Compound	Space group	System	Theory	Remark	Result
TiTa₂NbC₄	R3m	point defect Vac_Ta⁰ (site 2 of 2), 32-site supercell	DFT-r2SCAN	-	density of states within about 0.4 eV of the Fermi level 0.253 states/eV per atom
W2NbS4Se2	Cm	Cl substituting for S (site 3 of 4), 8.33% Cl	PBE+D3(BJ)	-	density of states within about 0.4 eV of the Fermi level 0.228 states/eV per atom
MgGeFe₄O₈	F-43m	point defect Vac_O⁰ (next to 1 Ge), 28-site supercell	DFT-PBEsol	-	density of states within about 0.4 eV of the Fermi level 0.507 states/eV per atom; spin polarisation near the Fermi level -51.93 %; net spin moment of the cell 35.95 μB; largest spin moment on one atom 3.617 μB
B19 TiPt	Pmma	-	DFT-PBE	-	density of states within about 0.4 eV of the Fermi level 1.032 states/eV per atom
In₂GaAl₃As₆	C2/m	-	DFT (LDA)	-	density of states within about 0.4 eV of the Fermi level 0.380 states/eV per atom
Ag₆AsPO₈	P23	-	PW91	doubtful	density of states within about 0.4 eV of the Fermi level 0.057 states/eV per atom
InGa₂SbAs₂	P3m1	-	r²SCAN+rVV10	doubtful	density of states within about 0.4 eV of the Fermi level 0.027 states/eV per atom
LaCo₄Zn	P-6m2	-	SCAN	-	density of states within about 0.4 eV of the Fermi level 0.894 states/eV per atom; spin polarisation near the Fermi level -62.83 %; largest spin moment on one atom 1.593 μB
TiCu₆Al	Pmm2	point defect Cu_Al⁰, 32-site supercell	DFT-r2SCAN	-	density of states within about 0.4 eV of the Fermi level 0.451 states/eV per atom
Zr₃CN₂	P-3m1	point defect Vac_Zr⁰ (next to 3 C and 3 N), 24-site supercell	DFT-r2SCAN	-	density of states within about 0.4 eV of the Fermi level 0.168 states/eV per atom
Au₅Sb	R32	point defect Vac_Au⁰ (next to 10 Au and 2 Sb), 24-site supercell	DFT-PBEsol	-	density of states within about 0.4 eV of the Fermi level 0.323 states/eV per atom
CdZn11	Pmm2	neutral O interstitial, 24-atom cell	DFT-PBE	-	density of states within about 0.4 eV of the Fermi level 0.258 states/eV per atom